Simulation summary

- cubic elemental silicon [Fd3̄m, cubic], (111) cleavage through a layer of substitutional Pb on Si sites, 1.95 Pb atoms/nm² (1 per 4 primitive surface cells), charge-neutral supercell, cleaved between atomic layers 2.36 Å apart: r²SCAN+rVV10 on r²SCAN geometries (remark: not checked against measurements; may depend on the slab's thickness; less certain, as the guest may lift the face's reconstruction) change in the relaxed work of separation per Pb atom (its segregation energy from the crystal to the new surface, negative if it embrittles) -1.42 eV, relative change in the relaxed work of separation (from the pure crystal's) -13.5 %, relaxed work of separation (both faces together) 2.85 J/m²